Simulation summary

We ran PBEsol ΔSCF on r2SCAN+rVV10 geometries on a Cl atom (bonded to Mo; Cl-Mo 2.30 Å; one of 2 alike) of intact adsorbed MoOCl4 on SiO2 (amorphous, dried, strained and exposed Si, free OH: 1.4/nm²) (adsorbed at a surface density of 0.69 × 10¹⁴ per cm²) (remark: not checked against measurements; one small patch, and a learned potential made the glass; the surface is metastable, as it has a lower form; at best metastable, as a reacted form is lower; less sure, as electrons probably drifted into a level that the hole pulls down) and found that its Cl 2p3/2 core-electron binding energy shift (ΔCEBE) relative to Cl bound to Mo in an isolated MoOCl4 molecule is -0.37 eV.

When CH3 adsorbed on Si-terminated tetragonal WSi2(112) (slab area 1.24 × 10⁻¹⁴ cm² per cell) is calculated with RPBE//rev-vdW-DF2 (remark: not checked against measurements; the surface itself rearranges; at best metastable in rev-vdW-DF2), the average chemisorption or physisorption energy per adsorbate at 11.3 per nm², negative if bound is -1.16 eV.

We ran ωB97M-V/SMD//B3LYP-D4 with 12 explicit outer waters on the neutral complex [Bi(C6H5O7)(H2O)4] in water (capped trigonal prismatic, singlet, ligand bound by 1 alcohol O and 2 carboxyl O, protonated at carboxyl O; ligand, in any protonation state: citrate) and found that its total outer-water charge (IAO) is 0.07 e.

We ran PBEsol on rescaled r2SCAN geometries on a free-standing 0.59 nm thick (001) film of NbAs in No. 109 (thickness: 4 atomic layers, termination: asymmetric (Nb on top), adsorbate: Cl (ordered, top side only), coverage: 8.3 atoms/nm²) and found that its N(EF) per atom of the conductor is 0.704 states/(eV atom).

When the gas-phase dissociative electron attachment e⁻ + NiCl2(thf) → NiCl(thf)⁻ (as loosely held pieces) + Cl (thf: tetrahydrofuran) is calculated with PBE0-D3(BJ)//ωB97X-D3(BJ) (remark: not checked against measurements; a ground state's spin is unsure), the minimum energy thermochemically required for the reaction at 0 K is 3.15 eV.

We ran scalar-relativistic MP2 on an isolated pair of neutral Cr and Sr atoms (lowest electronic state found, head-on collision, by centre-of-mass energy) (remark: not checked against measurements) and found that its closest-approach distance at 1 eV is 2.394 angstrom, its closest-approach distance at 3 eV is 2.060 angstrom, its closest-approach distance at 100 eV is 1.036 angstrom, its closest-approach distance at 300 eV is 0.806 angstrom, its closest-approach distance at 1000 eV is 0.574 angstrom and its closest-approach distance at 3000 eV is 0.3959 angstrom.

We ran r2SCAN-D4//ωB97X-D3(BJ) on O⁺ fragment ion production via e⁻ + OsO3 → OsO2 + O⁺ + 2e⁻ in the gas phase (remark: not checked against measurements) and found that its minimum energy thermochemically required for the reaction at 0 K is 20.07 eV.

When the gas-phase reaction Al(N(CH3)2)2Cp → Al(N(CH3)2)Cp + N(CH3)2 is calculated with ωB97M(2)//PBE0-D3(BJ) (remark: not checked against measurements), the molar reaction enthalpy at 298 K is 358.3 kJ mol⁻¹.